compound, symmetry, theory, remark, mixing energy relative to Ba2PdAg3Ga4 and Sr2PdAg3Ga4 in the P-4m2 structure [meV/atom]
orthorhombic ordered Ba0.5Sr1.5PdAg3Ga4, Fmm2, DFT-HSE06, doubtful: the cell and its end members may not have kept one structure, -2.546